Calculations on Zn2CdMg2Se5 (I-4m2) with DFT-r2SCAN yield a formation energy of -1.06 eV per atom.